Calculated properties

r²SCAN+rVV10 gives TbTl$_{4}$Te$_{5}$ [C2/m] an E$_{f}$ of -0.60 eV per atom.
r²SCAN predicts that Bi$_{3}$NiMn$_{3}$ [R3m] has a crystal density of 9.15 g cm⁻³, an energy relative to the most stable decomposition products of 40 meV/atom, a cohesive energy of 3.10 eV per atom and a DOS(E$_{F}$) of 0.30 per eV per atom.